## Zn8TeSe7 (F-43m), self-trapped hole (STH)
r²SCAN results
remark: no self-trapped carrier was found
polaron binding energy: 0.00 eV

## calcium monoaluminate (CaAl2O4) (P2_1/c), small electron polaron
r²SCAN results
remark: no self-trapped carrier was found
polaron binding energy: 0.00 eV

## Heusler Ru2TiSn (Fm-3m), self-trapped electron
r²SCAN results
remark: no self-trapped carrier was found
polaron binding energy: 0.00 eV

## chalcopyrite AgAlSe2 (I-42d), self-trapped hole
r²SCAN results
remark: no self-trapped carrier was found
polaron binding energy: 0.00 eV

## Cd4SeS3 (R3m), small electron polaron
r2SCAN+rVV10 results
remark: no self-trapped carrier was found
polaron binding energy: 0.00 eV

## Sc2NdNa3Te6 (C2/m), small electron polaron
r2SCAN+rVV10 results
remark: no self-trapped carrier was found
polaron binding energy: 0.00 eV

## Cd8Te7Se (F-43m), small electron polaron
r2SCAN+rVV10 results
remark: no self-trapped carrier was found
polaron binding energy: 0.00 eV

## Ge7Si9 (Pm), self-trapped hole (STH)
r²SCAN results
remark: no self-trapped carrier was found
polaron binding energy: 0.00 eV

## BeZnGe2N4 (I-4), small electron polaron
r²SCAN results
remark: no self-trapped carrier was found
polaron binding energy: 0.00 eV

## caesium hexachlorogermanate (Cs2GeCl6) (Fm-3m), self-trapped hole (STH)
r2SCAN+rVV10 results
polaron binding energy: 0.66 eV
level energy relative to the VBM (E − E_VBM): 2.12 eV
lattice deformation energy: 1.46 eV

## LuBiB2O6 (R-3), small electron polaron
r²SCAN results
polaron binding energy: 1.15 eV
level position below the CBM: 2.92 eV
lattice deformation energy: 1.77 eV

## majindeite (Mo3Mg2O8), small electron polaron
r²SCAN results
polaron binding energy: 0.42 eV
level position below the CBM: 0.93 eV
lattice deformation energy: 0.51 eV
hopping barrier: 0.15 eV